Computed values

Within r²SCAN+rVV10, amorphous Ta70Hf22Nb8 oxide (remark: a learned potential made the glass) is found to have a harmonic heat capacity (500 K) of 0.352 J/(g K) and a harmonic heat capacity (600 K) of 0.364 J/(g K).

a-Ge₁₃Te₅₂S₃₅ was studied in r²SCAN+rVV10 (remark: a learned potential made the glass), where its harmonic heat capacity (500 K) equals 0.279 J/(g K) and its harmonic heat capacity (600 K) equals 0.281 J/(g K).

Within r²SCAN+rVV10, amorphous 54.9Al₂O₃-13.3Y₂O₃-23ZrO₂-8.8La₂O₃ (mol%) (remark: a learned potential made the glass) is found to have a harmonic heat capacity (500 K) of 0.680 J/(g K) and a harmonic heat capacity (600 K) of 0.710 J/(g K).

a-Si₃₆Ge₈Se₅₆ was studied in r²SCAN+rVV10 (remark: a learned potential made the glass), where its harmonic heat capacity (100 K) equals 0.228 J/(g K), its harmonic heat capacity (150 K) equals 0.288 J/(g K), its harmonic heat capacity (200 K) equals 0.327 J/(g K), its harmonic heat capacity (250 K) equals 0.352 J/(g K), its harmonic heat capacity (300 K) equals 0.368 J/(g K) and its harmonic heat capacity (400 K) equals 0.387 J/(g K).

amorphous Si89C6N5 at 2.272 g/cm³ was studied in r²SCAN+rVV10 (remark: a learned potential made the glass), where its harmonic heat capacity (100 K) equals 0.284 J/(g K), its harmonic heat capacity (150 K) equals 0.458 J/(g K), its harmonic heat capacity (200 K) equals 0.586 J/(g K), its harmonic heat capacity (250 K) equals 0.675 J/(g K), its harmonic heat capacity (300 K) equals 0.737 J/(g K) and its harmonic heat capacity (400 K) equals 0.813 J/(g K).

Within DFT (r2SCAN), a-W₅₀B₄₀Si₁₀ (remark: a learned potential made the glass) is found to have a harmonic heat capacity (100 K) of 0.102 J/(g K), a harmonic heat capacity (150 K) of 0.138 J/(g K), a harmonic heat capacity (200 K) of 0.164 J/(g K), a harmonic heat capacity (250 K) of 0.184 J/(g K), a harmonic heat capacity (300 K) of 0.198 J/(g K) and a harmonic heat capacity (400 K) of 0.217 J/(g K).

amorphous 25.2La₂O₃-18.7Sc₂O₃-33.1TiO₂-23ZrO₂ (mol%) was studied in r²SCAN+rVV10 (remark: a learned potential made the glass), where its harmonic heat capacity (500 K) equals 0.538 J/(g K) and its harmonic heat capacity (600 K) equals 0.554 J/(g K).

amorphous 94ZrO₂-6HfO₂ (mol%) was studied in r²SCAN+rVV10 (remark: a learned potential made the glass), where its harmonic heat capacity (500 K) equals 0.521 J/(g K) and its harmonic heat capacity (600 K) equals 0.538 J/(g K).

Within r²SCAN+rVV10, a-Si₆₃N₃₇ (density 2.482 g/cm³) (remark: a learned potential made the glass) is found to have a harmonic heat capacity (100 K) of 0.220 J/(g K), a harmonic heat capacity (150 K) of 0.384 J/(g K), a harmonic heat capacity (200 K) of 0.521 J/(g K), a harmonic heat capacity (250 K) of 0.631 J/(g K), a harmonic heat capacity (300 K) of 0.717 J/(g K) and a harmonic heat capacity (400 K) of 0.837 J/(g K).

Within r²SCAN+rVV10, a-Si₅₉N₃₆C₅ (density 2.618 g/cm³) (remark: a learned potential made the glass) is found to have a harmonic heat capacity (100 K) of 0.211 J/(g K), a harmonic heat capacity (150 K) of 0.376 J/(g K), a harmonic heat capacity (200 K) of 0.518 J/(g K), a harmonic heat capacity (250 K) of 0.632 J/(g K), a harmonic heat capacity (300 K) of 0.723 J/(g K) and a harmonic heat capacity (400 K) of 0.851 J/(g K).

Within r²SCAN+rVV10, an amorphous solid of 24.0% Y2O3, 21.0% Al2O3, 55.0% SiO2 by moles (remark: a learned potential made the glass) is found to have a harmonic heat capacity (500 K) of 0.746 J/(g K) and a harmonic heat capacity (600 K) of 0.784 J/(g K).

Within r²SCAN+rVV10, amorphous 34.2In₂O₃-29.5ZnO-24.2SnO₂-12.1HfO₂ (mol%) (remark: a learned potential made the glass) is found to have a harmonic heat capacity (100 K) of 0.167 J/(g K), a harmonic heat capacity (150 K) of 0.241 J/(g K), a harmonic heat capacity (200 K) of 0.298 J/(g K), a harmonic heat capacity (250 K) of 0.339 J/(g K), a harmonic heat capacity (300 K) of 0.368 J/(g K) and a harmonic heat capacity (400 K) of 0.405 J/(g K).

amorphous Si34Se37Te29 was studied in r²SCAN+rVV10 (remark: a learned potential made the glass), where its harmonic heat capacity (100 K) equals 0.196 J/(g K), its harmonic heat capacity (150 K) equals 0.240 J/(g K), its harmonic heat capacity (200 K) equals 0.268 J/(g K), its harmonic heat capacity (250 K) equals 0.285 J/(g K), its harmonic heat capacity (300 K) equals 0.297 J/(g K) and its harmonic heat capacity (400 K) equals 0.310 J/(g K).

a-Ge₄₉In₂₀Se₃₁ was studied in r²SCAN+rVV10 (remark: a learned potential made the glass), where its harmonic heat capacity (500 K) equals 0.295 J/(g K) and its harmonic heat capacity (600 K) equals 0.297 J/(g K).

Within r²SCAN+rVV10, a-Si₀.₇₂B₀.₁₁Al₀.₁La₀.₀₇O₀.₉₆₉N₀.₅₉₄ (remark: a learned potential made the glass) is found to have a harmonic heat capacity (100 K) of 0.209 J/(g K), a harmonic heat capacity (150 K) of 0.344 J/(g K), a harmonic heat capacity (200 K) of 0.463 J/(g K), a harmonic heat capacity (250 K) of 0.564 J/(g K), a harmonic heat capacity (300 K) of 0.650 J/(g K) and a harmonic heat capacity (400 K) of 0.781 J/(g K).

Within DFT (r2SCAN), Zr₆₇W₂₈Si₅ amorphous alloy (remark: a learned potential made the glass) is found to have a harmonic heat capacity (100 K) of 0.157 J/(g K), a harmonic heat capacity (150 K) of 0.186 J/(g K), a harmonic heat capacity (200 K) of 0.199 J/(g K), a harmonic heat capacity (250 K) of 0.205 J/(g K), a harmonic heat capacity (300 K) of 0.209 J/(g K) and a harmonic heat capacity (400 K) of 0.213 J/(g K).